DFT results

According to OFR2, NiSe2 (P-3m1) (remark: doubtful: it includes the strain energy of another functional's geometry) has a relative energy (pyrite phase = 0) of -50.44 meV/atom.